r2SCAN run on Sc8RhPt2 (C2/m) finished: resistivity times mean free path along worst axis = 36.4 ×10⁻¹⁶ Ω m²
r2SCAN run on RuPt3 (P4/mmm) finished: resistivity times mean free path along worst axis = 7.93 ×10⁻¹⁶ Ω m²
r2SCAN run on Y2Ir2Ga (C2/c) finished: resistivity times mean free path along worst axis = 43.9 ×10⁻¹⁶ Ω m²
r2SCAN run on Ca3TaO6 (R-3) finished: resistivity times mean free path along worst axis = 58.7 ×10⁻¹⁶ Ω m², spin polarisation of current = -100 %